Li2SrPbV2O8 (space group Pc) | r2SCAN, static, by perturbation theory | powder-averaged static d: 3.62 pm/V | largest static d for like polarisations: 5.95 pm/V
ordered ZnTe₀.₅S₀.₅ (space group I-42d) | r2SCAN, static, by perturbation theory | powder-averaged static d: 21.88 pm/V | largest static d for like polarisations: 29.89 pm/V
NaMoO₆Br (space group P2₁2₁2) | r2SCAN, static, by perturbation theory | powder-averaged static d: 2.07 pm/V | largest static d for like polarisations: 2.83 pm/V
V₂BiSbO₈ (space group C2) | r2SCAN, static, by perturbation theory | powder-averaged static d: 6.31 pm/V | largest static d for like polarisations: 10.78 pm/V
CuNa₂AsS₄ (space group I-4) | r2SCAN, static, by perturbation theory | powder-averaged static d: 71.87 pm/V | largest static d for like polarisations: 98.19 pm/V
DyGaO3 (space group R3m) | r2SCAN, static, by perturbation theory | powder-averaged static d: 1.97 pm/V | largest static d for like polarisations: 4.24 pm/V
MoMgSeO₆ (space group P2₁2₁2) | r2SCAN, static, by perturbation theory | powder-averaged static d: 4.13 pm/V | largest static d for like polarisations: 5.65 pm/V
WNbONI₄ (space group P1) | r2SCAN, static, by perturbation theory | powder-averaged static d: 25.98 pm/V | largest static d for like polarisations: 53.40 pm/V